compound & system & functional & remark & net adsorbate charge (Bader partitioning of the electron density) [e] & adsorbate-induced work function change [eV] & wavenumber of the stiffest harmonic adsorbate mode [cm⁻¹] \\
\hline
H$_{2}$O$_{2}$ on Rh(111) with 6.0 preadsorbed Cl atoms per nm² & lateral cell area: 1.01 nm² & rev-vdW-DF2 & an adsorbed state may be short-lived & 0.03 & -0.18 & 3497 \\
COOH adsorbed on Mo(321) in the presence of 1.2 preadsorbed ethylbenzene molecules per nm² & 1.67 nm² cell, PhEt: ethylbenzene & rev-vdW-DF2 & - & -0.89 & 0.10 & 3514 \\